Simulation summary

monoclinic ordered K$_{0.5}$Na$_{0.5}$Si$_4$ in P2/m, monoclinic by r²SCAN+rVV10 -> magnetic moment 0.00 μB per atom
triclinic Na$_2$Cu$_2$Mn$_2$Cl$_{11}$ in P$\bar{1}$, triclinic by r²SCAN+U -> density 2.83 g/cm³, energy above competing phases 53 meV/atom, states at Fermi level 0.30 per eV per atom
monoclinic Gd$_2$AlGe$_2$ in C2/c, monoclinic by DFT (r2SCAN) -> largest atomic moment 7.20 μB, magnetisation 1.60 T, size of the spin polarisation at Fermi level 15 %, lead of parallel spins over the best other order 17 meV per magnetic atom
Cs2SnS3 in C2/m by r²SCANh -> formation energy -1.16 eV per atom
tetragonal Hf$_2$AgCd in P4/nmm, tetragonal by DFT (r2SCAN) -> volume 20.4 Å³ per atom
tetragonal CsLuI$_4$ in I4$_1$/a, tetragonal by HSEsol -> magnetic moment 0.00 μB per atom
monoclinic As$_2$Te$_3$ in C2, monoclinic by rev-vdW-DF2 -> magnetic moment 0.00 μB per atom
tetragonal MgOs$_2$Si in P4/mmm, tetragonal by DFT (PBE) -> magnetic moment 0.00 μB per atom